Simulation summary

crystal & theory & result \\
\hline
hexagonal MoSe2(0001) covered by α-Mg3Sb2(0001) & r2SCAN+rVV10 with HSE06 band edges & valence band offset (Mg3Sb2 relative to MoSe2) 1.34 eV; conduction band offset (Mg3Sb2 relative to MoSe2) 0.458 eV \\
β-Ba2TiO4(10-1) covered by cubic BeSe(110) & r2SCAN+rVV10 with HSE06 band edges & valence band offset (BeSe relative to Ba2TiO4) 1.75 eV; conduction band offset (BeSe relative to Ba2TiO4) -0.684 eV \\
orthorhombic Ag2O3(010) covered by TiO2(112) (I4_1/amd), fit 2 & r2SCAN+rVV10 with HSE06 band edges & valence band offset (TiO2 relative to Ag2O3) -0.512 eV; conduction band offset (TiO2 relative to Ag2O3) 1.38 eV \\
orthorhombic GeAsSe(001) covered by rhombohedral Ga2O3(01-12) & r2SCAN+rVV10 with HSE06 band edges & valence band offset (Ga2O3 relative to GeAsSe) -1.16 eV; conduction band offset (Ga2O3 relative to GeAsSe) 1.20 eV \\
cubic GaP(110) covered by trigonal BaMg2P2(0001) & r2SCAN+rVV10 with HSE06 band edges & valence band offset (BaMg2P2 relative to GaP) -0.353 eV; conduction band offset (BaMg2P2 relative to GaP) -0.809 eV \\
P63mc ZnO(10-10) on P63/mmc MoTe2(0001) & r2SCAN+rVV10 with HSE06 band edges & valence band offset (ZnO relative to MoTe2) -1.60 eV; conduction band offset (ZnO relative to MoTe2) -0.282 eV \\
cubic RuS2(100) covered by cubic GaP(110), fit 2 & r2SCAN+rVV10 with HSE06 band edges & valence band offset (GaP relative to RuS2) 0.639 eV; conduction band offset (GaP relative to RuS2) 1.10 eV \\
P42/mnm ZnF2(101) on I4/mmm Bi2O2Te(112) & r2SCAN+rVV10 with HSE06 band edges & valence band offset (ZnF2 relative to Bi2O2Te) -4.44 eV; conduction band offset (ZnF2 relative to Bi2O2Te) 1.51 eV \\
hexagonal perovskite Ba5Ta4O15(0001) covered by hexagonal Ba4Ta2O9(0001) & r2SCAN+rVV10 with HSE06 band edges & valence band offset (Ba4Ta2O9 relative to Ba5Ta4O15) 0.159 eV; conduction band offset (Ba4Ta2O9 relative to Ba5Ta4O15) 1.41 eV \\
cubic Ag2O(100) covered by tetragonal PtS(001) & r2SCAN+rVV10 with HSE06 band edges & valence band offset (PtS relative to Ag2O) 0.221 eV; conduction band offset (PtS relative to Ag2O) 0.757 eV \\
Pmmm KAuO2(011) on Fd-3m Si(110) & r2SCAN+rVV10 with HSE06 band edges & valence band offset (KAuO2 relative to Si) -1.60 eV; conduction band offset (KAuO2 relative to Si) 0.183 eV \\
cubic GaAs(110) covered by cubic GeTe(100) & r2SCAN+rVV10 with HSE06 band edges & valence band offset (GeTe relative to GaAs) 0.0458 eV; conduction band offset (GeTe relative to GaAs) -0.979 eV \\
cubic BaTe(100) covered by cubic NaCl(100) & r2SCAN+rVV10 with HSE06 band edges & valence band offset (NaCl relative to BaTe) -3.43 eV; conduction band offset (NaCl relative to BaTe) 1.21 eV \\
P4/nmm LaCuOSe(100) on P63/mmc WSe2(0001) & r2SCAN+rVV10 with HSE06 band edges & valence band offset (LaCuOSe relative to WSe2) 0.606 eV; conduction band offset (LaCuOSe relative to WSe2) 1.81 eV \\
cubic Ge(100) covered by cubic CsPbBr3(100) & r2SCAN+rVV10 with HSE06 band edges & valence band offset (CsPbBr3 relative to Ge) -0.572 eV; conduction band offset (CsPbBr3 relative to Ge) -0.221 eV \\
rhombohedral Al2O3(0001) covered by trigonal GaPO4(0001) & r2SCAN+rVV10 with HSE06 band edges & valence band offset (GaPO4 relative to Al2O3) -0.931 eV; conduction band offset (GaPO4 relative to Al2O3) -2.41 eV \\